Simulation summary

r2SCAN+rVV10 run on tetragonal bismuth zirconium oxide (BiZr2O2) (I4/mmm, tetragonal), (105) surface finished: vacuum work function = 4.16 eV